DFT results

Pb<sub>2</sub>MoWO<sub>8</sub> (lead molybdenum tungsten oxide) in I-4
functional: vdW-DF2
energy of mixing from PbWO4 and PbMoO4 in the I41/a structure: 0.164 meV/atom